## LiSrRhF6 (P312)
PBEsol results
formation energy: -2.67 eV per atom

## tetragonal MnZn2CoSe4 (P-42m), +0.75% uniaxial strain along [001]
PBEsol results
remark: doubtful
lowest optical phonon at the zone centre (negative if imaginary): 57.73 cm⁻¹

## InAl3PSb3 (R3m)
r2SCAN results
lowest optical phonon at the zone centre (negative if imaginary): 60.69 cm⁻¹

## orthorhombic HfSn3O8 (Pmmm)
PET-OMat-S (machine-learned potential) results
mean lattice thermal conductivity at 300 K: 23.76 W/(m K)
mean lattice thermal conductivity at 300 K with a single isotope of each element: 24.47 W/(m K)

## orthorhombic CdHg3ZnSe5 (Imm2), at 4 GPa
HSE06 results
theoretical band gap: 0.68 eV

## rhombohedral Ti3Mo2 (R-3m), +2% biaxial strain in the (0001) plane
HSE06 results
theoretical band gap: 0.00 eV

## orthorhombic CsCu2VS4 (Ama2)
PBEsol results
transverse speed of sound in a polycrystal: 1.743 km/s
elastic Debye temperature: 203.2 K

## stannite Cu2CdSnS4 (I-42m), at 6 GPa
PBEsol results
remark: doubtful: the gap is so narrow that the bands may be crossed or inverted
theoretical band gap: 0.07 eV
experimental value: Cu2CdSnS4 (tetragonal, I-42m) at ambient pressure: band gap 1.39 eV

## monoclinic LaCuSnS3 (P2_1/m), -2% biaxial strain in the (001) plane
r2SCANh results
theoretical smallest direct gap: 2.252 eV

## monoclinic ordered Si0.5Sn0.25Ge0.25 (Cc)
HSEsol results
lowest optical phonon at the zone centre (negative if imaginary): 78.76 cm⁻¹

## tetragonal Ta3Li2 (I4/mmm)
HSE06 results
elastic constant C33: 67.34 GPa
elastic constant C44: 18.95 GPa
Poisson's ratio (Hill average): 0.294
longitudinal speed of sound in a polycrystal: 3.124 km/s
transverse speed of sound in a polycrystal: 1.688 km/s
elastic Debye temperature: 216.3 K

## tetragonal CaBeF4 (I4_1/a), +1.8% shear strain between [110] and [001]
optPBE-vdW results
theoretical band gap: 8.07 eV

## orthorhombic ordered Al0.5In0.5Sc (Cmcm)
PET-OMAD-S (machine-learned potential) results
remark: doubtful: it relaxed to a cell whose proportions differ from the given one's by over 8%; without LO-TO splitting
highest zone-center phonon frequency: 303 cm⁻¹

## tetragonal SnP
PBEsol results
bulk modulus: 68 GPa

## trigonal SnHg2ZnTe4 (P3m1)
r2SCAN results
remark: without LO-TO splitting
highest zone-center phonon frequency: 161 cm⁻¹

## antiperovskite Cr3PtN
RPA@r2SCAN results
remark: not the ground state; doubtful
formation energy: -0.38 eV per atom

## rhombohedral B5Al2P4As3 (R3m)
PBEsol results
remark: without LO-TO splitting
highest zone-center phonon frequency: 763 cm⁻¹

## Cd3STe2 (P3m1)
HSE06 results
theoretical smallest direct gap: 0.991 eV

## hexagonal LaAgCuGa3 (P-6m2)
HSE06 results
density of states within about 0.2 eV of the Fermi level: 0.254 states/eV per atom

## tetragonal BeGaAlSe4 (I-4), +1.6% biaxial strain in the (001) plane
r2SCAN+D3(BJ) results
theoretical band gap: 2.27 eV

## trigonal GaAl3N3Bi (P3m1)
rVV10 results
lowest optical phonon at the zone centre (negative if imaginary): 32.16 cm⁻¹

## orthorhombic Ba4SiGeO8 (Pmn2_1)
r2SCAN+D3(BJ) results
theoretical smallest direct gap: 5.246 eV

## orthorhombic AgGaSSe (I2_12_12_1)
PBEsol results
volume: 22.5 Å³ per atom

## orthorhombic Ta6AgAu3 (Amm2)
SOGGA results
density of states within about 0.4 eV of the Fermi level: 0.582 states/eV per atom
energy of mixing from Ta3Au2 and Ta3Ag2 in the I4/mmm structure: -4.411 meV/atom